Mg5Ag6Al [Immm] was studied in r2SCAN, where its ε′(633 nm) equals -5.5 and its imaginary part of the dielectric function at 633 nm equals 23.
Within r2SCAN, CaMg5Pt2 [Immm] is found to have an ε′(633 nm) of -13 and an imaginary part of the dielectric function at 633 nm of 11.
Ca2MgCu4Si3 [P-4m2] was studied in r2SCAN, where its ε′(633 nm) equals -6.5 and its imaginary part of the dielectric function at 633 nm equals 9.7.
Within r2SCAN, Sc7In [Fm-3m] is found to have an ε′(633 nm) of -6.7 and an imaginary part of the dielectric function at 633 nm of 11.
Within r2SCAN, SrP3 [C2/m] is found to have an ε′(633 nm) of 13 and an imaginary part of the dielectric function at 633 nm of 4.3.
Li2CdGe [Fm-3m] was studied in r2SCAN, where its ε′(633 nm) equals 24 and its imaginary part of the dielectric function at 633 nm equals 43.
Within r2SCAN+rVV10, Ba3PdP4 [Immm] is found to have an ε′(633 nm) of 6.1 and an imaginary part of the dielectric function at 633 nm of 5.5.
plutonium ditelluride [P4/nmm] was studied in r2SCAN+rVV10, where its ε′(633 nm) equals 1.7 and its imaginary part of the dielectric function at 633 nm equals 5.7.
SrPd3Bi2 [C2/m] was studied in r2SCAN, where its ε′(633 nm) equals -1.5 and its imaginary part of the dielectric function at 633 nm equals 13.
Within r2SCAN, Ti5NbIn4 [P4/mmm] is found to have an ε′(633 nm) of 0.67 and an imaginary part of the dielectric function at 633 nm of 22.
Within r2SCAN, Pd3Pb2S2 [R-3m] is found to have an ε′(633 nm) of 2.1 and an imaginary part of the dielectric function at 633 nm of 16.
Within r2SCAN, Ga4Al [P4/mmm] is found to have an ε′(633 nm) of -38 and an imaginary part of the dielectric function at 633 nm of 20.
YSc5Sb6 [C2/m] was studied in r2SCAN+rVV10, where its ε′(633 nm) equals 7.9 and its imaginary part of the dielectric function at 633 nm equals 15.
CaRh3GaSi [P-6m2] was studied in r2SCAN, where its ε′(633 nm) equals -5.9 and its imaginary part of the dielectric function at 633 nm equals 14.
Ce3InC [Pm-3m] was studied in r2SCAN, where its ε′(633 nm) equals 0.52 and its imaginary part of the dielectric function at 633 nm equals 18.
Cu2PdGe [Fmmm] was studied in r2SCAN, where its ε′(633 nm) equals -9.4 and its imaginary part of the dielectric function at 633 nm equals 14.
LaZrGa3 [Cmcm] was studied in r2SCAN, where its ε′(633 nm) equals 4.1 and its imaginary part of the dielectric function at 633 nm equals 18.
Within r2SCAN, ZrNiAl4 [Cmcm] is found to have an ε′(633 nm) of 6.9 and an imaginary part of the dielectric function at 633 nm of 27.
MgCo4Al8 [I4/mmm] was studied in r2SCAN, where its ε′(633 nm) equals -1.2 and its imaginary part of the dielectric function at 633 nm equals 11.
Within r2SCAN, Sc4ZrPd [P4/mmm] is found to have an ε′(633 nm) of -4.4 and an imaginary part of the dielectric function at 633 nm of 14.
LuCd3 [Cmcm] was studied in r2SCAN, where its ε′(633 nm) equals -7.6 and its imaginary part of the dielectric function at 633 nm equals 17.
Within r2SCAN, La4AgGaO [Cmcm] is found to have an ε′(633 nm) of -2.1 and an imaginary part of the dielectric function at 633 nm of 16.
CaPd3 [R-3m] was studied in r2SCAN, where its ε′(633 nm) equals -8.8 and its imaginary part of the dielectric function at 633 nm equals 19.
CaY3In4 [R-3m] was studied in r2SCAN, where its ε′(633 nm) equals -0.30 and its imaginary part of the dielectric function at 633 nm equals 26.
PdCu3Au7 [P3m1] was studied in r2SCAN, where its ε′(633 nm) equals -9.0 and its imaginary part of the dielectric function at 633 nm equals 12.
La2Pd4GaSb3 [P-4m2] was studied in r2SCAN, where its ε′(633 nm) equals 0.07 and its imaginary part of the dielectric function at 633 nm equals 13.
Within r2SCAN, RhPtP [Pcca] is found to have an ε′(633 nm) of 0.10 and an imaginary part of the dielectric function at 633 nm of 18.
Within r2SCAN, Pd6InSb2 [P-62m] is found to have an ε′(633 nm) of -7.8 and an imaginary part of the dielectric function at 633 nm of 18.
Within r2SCAN+rVV10, In2SnAs3 [Imm2] is found to have an ε′(633 nm) of 12 and an imaginary part of the dielectric function at 633 nm of 5.7.
Within r2SCAN, Ta3Nb2Al [Cmmm] is found to have an ε′(633 nm) of 0.37 and an imaginary part of the dielectric function at 633 nm of 32.
Within r2SCAN, NiAuSn2 [P-3m1] is found to have an ε′(633 nm) of -6.4 and an imaginary part of the dielectric function at 633 nm of 20.
SrGa2Si2 [P-3m1] was studied in r2SCAN, where its ε′(633 nm) equals 12 and its imaginary part of the dielectric function at 633 nm equals 16.